O2(ads) → 2 O(ads) on Rh(211) with 5.6 preadsorbed Cl atoms per nm², lateral cell area: 1.07 nm²; harmonic transition-state theory on r2SCAN+rVV10//rev-vdW-DF2 (remark: the same calculation in rev-vdW-DF2 missed its lab check on clean surfaces' barriers; an adsorbed state may be short-lived; the saddle is mainly another motion than the bond's breaking; the slab's lower magnetic state isn't used); lg(k_fwd/s⁻¹) at 200 °C 11.8; lg(k_fwd/s⁻¹) at 300 °C 11.9; lg(k_fwd/s⁻¹) at 400 °C 12.1